Calculated properties

Task: estimate the r2SCAN+rVV10 result for C12H12Cl2N2Zn [P21/m].
Answer: distance to the next valence band 0.07 eV

Task: estimate the r2SCAN+rVV10 result for CdIn₂Te₄ [I4̄2m, no. 121].
Answer: distance to the next valence band 0.00 eV

Q: What does r2SCAN give for RaZnH₄ [Pnma, no. 62]?
A: The distance to the next valence band is 0.00 eV.

Task: estimate the r2SCAN+rVV10 result for PrHBr₂ [R3m, no. 160].
Answer: distance to the next valence band 0.98 eV

Q: What does r2SCAN give for SrPdF₄ [I4/mcm, no. 140]?
A: The distance to the next valence band is 0.00 eV.

Task: estimate the r2SCAN result for LaP₂ [Cc, no. 9].
Answer: distance to the next valence band 0.18 eV

Task: estimate the r2SCAN+rVV10 result for RbSnICl₂ [P2₁/m, no. 11].
Answer: distance to the next valence band 0.00 eV

Q: What does r2SCAN+rVV10 give for KBiCl₄ [C2/c, no. 15]?
A: The distance to the next valence band is 0.07 eV.